Computed values

At the PBE level, SnSiO4 in C2 shows an average distance between Sn and its 4 nearest neighbours of 1.954 angstrom.
According to PBE, GeHf3Sn2N8 in Pm has an average distance between Sn and its 4 nearest neighbours of 2.067 angstrom and an average distance between Hf and its 4 nearest neighbours of 2.070 angstrom.
At the PBEsol level, SnSi in P1 shows an average distance between Sn and its 4 nearest neighbours of 2.679 angstrom.
According to PBEsol, SnGe2N4 in P2_1/m has an average distance between Sn and its 4 nearest neighbours of 2.018 angstrom.
At the PBEsol level, Sn3Ge3Si2 in Fmm2 shows an average distance between Sn and its 4 nearest neighbours of 2.616 angstrom.
According to PBE, Sn2GeSi3N8 in Pm has an average distance between Sn and its 4 nearest neighbours of 2.012 angstrom.
According to r2SCAN, Sn2TiO6 in C2 has an average distance between Sn and its 4 nearest neighbours of 2.031 angstrom.
According to r2SCAN, Sn5Ge11 in Pm has an average distance between Sn and its 4 nearest neighbours of 2.686 angstrom.
According to PBEsol, SnPb5C2Ge4 in C2 has an average distance between Sn and its 4 nearest neighbours of 2.453 angstrom and an average distance between Pb and its 4 nearest neighbours of 2.611 angstrom.
At the PBEsol level, SnGeSiN4 in Cc shows an average distance between Sn and its 4 nearest neighbours of 1.997 angstrom.
According to PBE, SnZn4GeSi2N8 in P1 has an average distance between Sn and its 4 nearest neighbours of 2.048 angstrom.
According to PBEsol, Ge3Sn3N8 in Pm has an average distance between Sn and its 4 nearest neighbours of 2.023 angstrom.
According to PBE, SnZn2Mg2SiO8 in Imm2 has an average distance between Sn and its 4 nearest neighbours of 1.965 angstrom.
At the PBE level, Pb3Sn3Ge6Si8 in Pm shows an average distance between Sn and its 4 nearest neighbours of 2.619 angstrom and an average distance between Pb and its 4 nearest neighbours of 2.676 angstrom.
According to PBE, Sn2GeSi21 in Cmm2 has an average distance between Sn and its 4 nearest neighbours of 2.584 angstrom.
According to PBE, SnZn2SiN4 in Pc has an average distance between Sn and its 4 nearest neighbours of 2.078 angstrom.